Task: estimate the r²SCAN result for cubic RhBaRbH<sub>6</sub> (F-43m).
Answer: 1s-projected electron count per H site in the occupied bands 1.3 and mean energy of the filled hydrogen 1s states measured from the valence band edge -1.71 eV